monoclinic ordered Ge<sub>0.5</sub>Si<sub>0.5</sub>O<sub>2</sub> (space group No. 5), at 3 GPa by PBE+D3(BJ) → m<sub>e</sub>* 0.56 m_e
tetragonal CaNb<sub>2</sub>O<sub>6</sub> (calcium metaniobate) (space group No. 136) by GGA-PBEsol → m<sub>e</sub>* 1.26 m_e
monoclinic ordered HfPtS<sub>3.5</sub>Se<sub>0.5</sub> (space group No. 8), on the lattice of Hf2Sn2S7Se by GLLB-SC → m<sub>e</sub>* 0.53 m_e
tetragonal Sr<sub>2</sub>ZrSnO<sub>6</sub> (space group No. 87), at 6 GPa by GGA-PBE → m<sub>e</sub>* 0.52 m_e
trigonal ordered In<sub>0.5</sub>Ga<sub>0.5</sub>N (space group No. 156) by SCAN → m<sub>e</sub>* 0.08 m_e
YSc2InN4 (space group R-3m), -3.6% uniaxial strain along [0001], other dimensions held by optB88-vdW → m<sub>e</sub>* 0.41 m_e
monoclinic ordered InGa<sub>0.5</sub>Al<sub>0.5</sub>Se<sub>3</sub> (space group No. 8) by GGA-PBE → m<sub>e</sub>* 0.25 m_e
orthorhombic K<sub>2</sub>CuAs (space group No. 63), at 3 GPa by r2SCAN+D3(BJ) → m<sub>e</sub>* 0.39 m_e
γ-dicalcium silicate (space group No. 62), +2% biaxial strain in the (100) plane by GGA-PBEsol → m<sub>e</sub>* 0.53 m_e
hexagonal AlTaC<sub>2</sub> (space group No. 186) by GGA-PBEsol → m<sub>e</sub>* 0.44 m_e
hexagonal SiC (silicon carbide) (space group No. 186), +1% biaxial strain in the (0001) plane by GFN1-xTB (tight binding) → m<sub>e</sub>* 0.57 m_e; vs measured: unstrained SiC (α, wurtzite, P63mc): electron mass = 0.6 m_e
tetragonal HfSiO<sub>4</sub> (hafnium silicate) (space group No. 109) by r²SCAN (remark: doubtful: the result may have an error that comes from the set-up or the analysis) → m<sub>e</sub>* 0.79 m_e